Computed values

At the HSE06 level, O vacancy with 2 added H atoms near the amorphous SiO2/amorphous InGaZnO4 interface (d_int = 2.2 Å (in a-InGaZnO4, from interface #1)) (remark: one site in one model; a lower structure may be missing; the passivant doesn't stay bonded at the defect; includes a wider rearrangement of the stack; an unsure charge correction; not checked against measurements) shows an E_bind (>0 if bound) with respect to 2 separate H_i at 6.0 Å inside a-InGaZnO4, EF at the a-InGaZnO4 valence-band maximum of 0.37 eV.